Simulation summary

With binary-encounter-Bethe (BEB) theory on G0W0 levels//ωB97X-D3(BJ), we obtain for gaseous Rh(OAc)3 (name: tris(acetato)rhodium) (remark: not checked against measurements) an electron-impact ionization rate coefficient (Maxwellian electrons, kT = 2 eV) of 5.2e-16 m³/s, an electron-impact ionization rate coefficient (Maxwellian electrons, kT = 3 eV) of 4.6e-15 m³/s, an electron-impact ionization rate coefficient (Maxwellian electrons, kT = 5 eV) of 3.2e-14 m³/s and an electron-impact ionization rate coefficient (Maxwellian electrons, kT = 10 eV) of 1.8e-13 m³/s.
With rev-vdW-DF2, we obtain for an ordered monolayer of the phosphonic acid C12H11O3P (R-PO(OH)2 → RPO3H* + H*, R = biphenyl-4-yl, H* on a surface anion) on bare rutile SnO2(110) (remark: not checked against measurements; sensitive to the slab's thickness; a small difference, which magnifies errors; at one density or more, not every molecule is bonded to the surface; at one density or more, protons moved, so the layer isn't quite the equation's product; at one density or more, a proton has passed between the heads, so the equation gives their average form) a reaction energy per added molecule (on going from 3.11 to 4.66 per nm², negative if favourable) of -1.7 eV.